Computed values

When the point defect As_Sn× in tin monoarsenide [#107] (Sn-rich environment, 32 atoms per supercell) is calculated with r²SCAN, the ΔEf is 0.72 eV.
When the point defect V_Pt× (next to 2 Ni, 8 Pt and 2 Zn) in Pt6NiZn2 [#69] (27-atom supercell, referenced to the pure elements) is calculated with HSE06 (remark: doubtful: it includes the strain energy of another functional's geometry), the ΔEf is -0.67 eV.
When the point defect V_Zn× in Mg5Ag4Zn [#123] (40-atom supercell, referenced to the pure elements) is calculated with AM05 (remark: doubtful: it includes the strain energy of another functional's geometry), the ΔEf is 0.53 eV.
When the point defect V_Fe× in SrFeO2Cl [#12] (30-atom supercell, referenced to the pure elements) is calculated with r²SCAN (remark: not the ground state; doubtful), the ΔEf is 4.19 eV.